Simulation summary

Compound  Space group  Case  Method  Remark  Result
BP  -  Si substituting for B in a sheet, 1 in 16  optB86b-vdW  doubtful  net spin magnetization integrated over the cell 1 μ_B
ordered In₀.₅Ga₀.₅As₀.₂₅Sb₀.₇₅  P1  substitutional titanium impurity at the gallium site (Ti(Ga)) (next to 4 Sb), 1-in-8 replacement  r2SCAN  doubtful: the moment doesn't fit the electron count, so bands are partly filled on this k-mesh  net spin magnetization integrated over the cell 0.750 μ_B; largest single-site spin moment (m_max) 0.707 μ_B
SiGe  P3m1  neutral Ge vacancy (next to 4 Ge), 24-atom cell  r2SCAN+rVV10  doubtful  net spin magnetization integrated over the cell 0.220 μ_B; largest single-site spin moment (m_max) 0.105 μ_B
HfZrO4  I41/a  neutral Hf vacancy, 24-atom cell  PBE  -  net spin magnetization integrated over the cell 3.996 μ_B; largest single-site spin moment (m_max) 0.515 μ_B
Ge3N4  P31c  C substituting for N (site 2 of 4), 1 in 16  LDA  doubtful  net spin magnetization integrated over the cell 0.333 μ_B; largest single-site spin moment (m_max) 0.146 μ_B
zinc-blende gallium nitride  -  substitutional iron impurity at the gallium site (Fe(Ga)), 1-in-16 replacement  PBE  -  net spin magnetization integrated over the cell 5 μ_B; largest single-site spin moment (m_max) 3.842 μ_B
Ga4TeSeS2  P3m1  Sb substituting for Te, 1 in 4  LDA  doubtful: the moment doesn't fit the electron count, so bands are partly filled on this k-mesh  net spin magnetization integrated over the cell 0.555 μ_B; largest single-site spin moment (m_max) 0.214 μ_B
Li₂MgMn₃O₈  R-3m  neutral lithium antisite on the manganese site (Li(Mn)), 28 atoms/cell  r2SCAN  -  net spin magnetization integrated over the cell 12 μ_B; largest single-site spin moment (m_max) 2.898 μ_B
ordered In₀.₇₅Al₀.₂₅N  P3m1  substitutional carbon impurity at the nitrogen site (C(N)) (site 3 of 4), 25% C doping  RPBE+D3  doubtful  net spin magnetization integrated over the cell 0.210 μ_B; largest single-site spin moment (m_max) 0.063 μ_B
ordered Al₁.₅Ga₀.₅O₃  R3  substitutional cadmium impurity at the gallium site (Cd(Ga)), 1-in-4 replacement  RPBE  doubtful: a missing or small moment may come from starting with too little spin, or none  net spin magnetization integrated over the cell 0.000 μ_B; largest single-site spin moment (m_max) 0.000 μ_B
zinc-blende AlAs  F-43m  neutral Al vacancy, 32-atom cell  PBE+D3(BJ)  doubtful: the moment doesn't fit the electron count, so bands are partly filled on this k-mesh  net spin magnetization integrated over the cell 1.692 μ_B; largest single-site spin moment (m_max) 0.143 μ_B
3C-germanium carbide  -  substitutional phosphorus impurity at the carbon site (P(C)), 25% P doping  LDA  doubtful  net spin magnetization integrated over the cell 0.446 μ_B; largest single-site spin moment (m_max) 0.061 μ_B
Hf₂ZrMoO₈  Amm2  neutral missing oxygen atom (v(O)) (site 2 of 6), 24 atoms/cell  PBE  -  net spin magnetization integrated over the cell 4.001 μ_B; largest single-site spin moment (m_max) 1.677 μ_B
In3Ga2P3As2  Cm  neutral In vacancy (next to 4 P), 30-atom cell  PBE  doubtful  net spin magnetization integrated over the cell 0.229 μ_B; largest single-site spin moment (m_max) 0.030 μ_B
cotunnite-type CaH2  Pnma  neutral F interstitial, 24-atom cell  r2SCAN  -  net spin magnetization integrated over the cell 1 μ_B; largest single-site spin moment (m_max) 0.087 μ_B
InGaSSe  P3m1  As substituting for S (next to 3 In), 1 in 8  PBE+D3(BJ)  doubtful: the moment doesn't fit the electron count, so bands are partly filled on this k-mesh  net spin magnetization integrated over the cell 0.555 μ_B; largest single-site spin moment (m_max) 0.053 μ_B
cadmium oxide  P4₂/mnm  substitutional nitrogen impurity at the oxygen site (N(O)), 1-in-16 replacement  PBE  -  net spin magnetization integrated over the cell 1.036 μ_B; largest single-site spin moment (m_max) 0.490 μ_B
Hf₂SnSe₆  P-3m1  substitutional phosphorus impurity at the selenium site (P(Se)) (site 1 of 3), 1-in-24 replacement  PBE+D3(BJ)  doubtful  net spin magnetization integrated over the cell 0.315 μ_B; largest single-site spin moment (m_max) 0.035 μ_B
ordered InTe₀.₂₅Se₀.₂₅S₀.₅  P3m1  neutral indium antisite on the sulfur site (In(S)) (site 1 of 2), 32 atoms/cell  HSE06  doubtful  net spin magnetization integrated over the cell 1 μ_B
siderite (iron carbonate)  -  neutral missing carbon atom (v(C)), 30 atoms/cell  r2SCAN  -  net spin magnetization integrated over the cell 28 μ_B; largest single-site spin moment (m_max) 3.566 μ_B
alpha-silicon nitride  -  substitutional aluminum impurity at the silicon site (Al(Si)) (site 2 of 2), 1-in-12 replacement  PBEsol  doubtful  net spin magnetization integrated over the cell 0.466 μ_B; largest single-site spin moment (m_max) 0.059 μ_B
vacancy-ordered double perovskite cesium hexachloromolybdate(IV)  -  neutral chlorine self-interstitial (Clᵢ), 36 atoms/cell  PBEsol  -  net spin magnetization integrated over the cell 7.022 μ_B; largest single-site spin moment (m_max) 1.657 μ_B
2H-molybdenum ditelluride  P6₃/mmc  substitutional iron impurity at the molybdenum site (Fe(Mo)), 1-in-8 replacement  HSE06  -  net spin magnetization integrated over the cell 2 μ_B; largest single-site spin moment (m_max) 3.257 μ_B
Pb₃ZrTi₂O₉  P4mm  neutral missing titanium atom (v(Ti)) (site 2 of 2), 30 atoms/cell  PBE  doubtful: the moment doesn't fit the electron count, so bands are partly filled on this k-mesh  net spin magnetization integrated over the cell 1.107 μ_B; largest single-site spin moment (m_max) 0.576 μ_B
ordered In₀.₃₇₅Ga₀.₂₅Al₀.₃₇₅N  Pm  substitutional carbon impurity at the nitrogen site (C(N)) (site 5 of 8), 12.5% C doping  PBEsol  doubtful  net spin magnetization integrated over the cell 0.132 μ_B; largest single-site spin moment (m_max) 0.056 μ_B
GeAsSe  -  substitutional indium impurity at the germanium site (In(Ge)) (site 2 of 2) in a sheet, 1-in-8 replacement  PBEsol  doubtful  net spin magnetization integrated over the cell 1 μ_B
VNbSe₂S₂  P3m1  substitutional arsenic impurity at the selenium site (As(Se)) (next to 3 Nb), 1-in-8 replacement  vdW-DF-cx  doubtful  net spin magnetization integrated over the cell 2.995 μ_B
ScAlN2  P3m1  Zr substituting for Sc, 1 in 9  PBE  doubtful  net spin magnetization integrated over the cell 0.481 μ_B; largest single-site spin moment (m_max) 0.068 μ_B
Rb₂Cs₂PCl  R-3m  substitutional selenium impurity at the chlorine site (Se(Cl)), 1-in-4 replacement  PBE  doubtful  net spin magnetization integrated over the cell 1 μ_B
Sc₅InN₆  Cmmm  substitutional germanium impurity at the nitrogen site (Ge(N)) (site 3 of 4), 1-in-12 replacement  PBE  doubtful  net spin magnetization integrated over the cell 0.334 μ_B; largest single-site spin moment (m_max) 0.086 μ_B
ordered Sn₀.₅Si₀.₅O₂  C222₁  substitutional phosphorus impurity at the oxygen site (P(O)) (site 1 of 2), 1-in-16 replacement  PBEsol  -  net spin magnetization integrated over the cell 1 μ_B; largest single-site spin moment (m_max) 0.371 μ_B
2H-WSe2  P63/mmc  neutral W vacancy, 24-atom cell  PBE  doubtful: the moment doesn't fit the electron count, so bands are partly filled on this k-mesh  net spin magnetization integrated over the cell 0.726 μ_B; largest single-site spin moment (m_max) 0.129 μ_B